Calculated properties

Crystal & Case & Functional & Remark & Result \\
\hline
a-Si3N4 slab terminated by NH2 (4.3 nm⁻²) and NH (4.3 nm⁻²) & reaction N-H* + Mo(NMe2)4 → N-Mo(NMe2)3* + HNMe2 (Mo(NMe2)4 = tetrakis(dimethylamido)molybdenum) at a full inhibitor layer of acetic acid (bound by AcOH + NH2* → C2H3O2* + NH3; 4.3 per nm²), less one molecule per cell,, cell footprint 1.16 nm², gas pressure set to 10 Pa & transition-state theory on r2SCAN+rVV10 & not checked against measurements; its edge-sharing tetrahedra may be unusually reactive; its electronic state is in doubt; one patch of a glass that a learned potential made; the slab has a lower form; with estimated vibrations & base-10 logarithm of the per-site net rate in s⁻¹ at 150 °C, assuming no competing reactions -15.2; base-10 logarithm of the per-site net rate in s⁻¹ at 250 °C, assuming no competing reactions -13.3; base-10 logarithm of the per-site net rate in s⁻¹ at 350 °C, assuming no competing reactions -11.9 \\
non-crystalline Al2O3 with 7.2 surface OH groups per square nanometer & reaction C4H11OSi* + H* → C4H12OSi at a full inhibitor layer of butylsilane (bound by SiH3(nBu) + H* → SiC4H11* + H2; 2.7 per nm²), 1.11 nm² periodic slab model & transition-state theory on r2SCAN+rVV10 & this method missed its lab check on layers' densities and losses; one patch of a glass that a learned potential made; the loss may only thin the layer; the reference surface relaxed to a lower form; the slab has a lower form & base-10 logarithm of the per-site net rate in s⁻¹ at 150 °C, assuming no competing reactions -0.1; base-10 logarithm of the per-site net rate in s⁻¹ at 250 °C, assuming no competing reactions 3.6; base-10 logarithm of the per-site net rate in s⁻¹ at 350 °C, assuming no competing reactions 6.1; base-10 logarithm of the per-site net rate in s⁻¹ at 450 °C, assuming no competing reactions 7.9 \\